At the RPBE on r2SCAN geometries level, the (111) ISF in Pd (palladium) [Fm-3m] (under 2% compressive biaxial strain in the plane) (remark: not checked against measurements) shows a fault energy of 111 mJ/m².

At the RPBE on r2SCAN geometries level, the intrinsic I_1 fault on the (0001) plane in Os (osmium) [P6_3/mmc] (under 2% compressive biaxial strain in the plane) (remark: not checked against measurements) shows a fault energy of 339 mJ/m².

At the r²SCAN level, the coherent twin boundary with (111) as the twin plane in Al3Sc (scandium trialuminide) [Pm-3m] (under 3% tensile strain along the plane's normal, counting the work against that constant stress) (remark: not checked against measurements) shows a fault energy of 96.3 mJ/m².

At the RPBE on r2SCAN geometries level, the intrinsic stacking fault (ISF) on (111) in random fcc Cu0.917Ge0.083 (without segregation) (remark: the same calculation in r2SCAN missed its lab check) shows a fault energy of -2.9 mJ/m².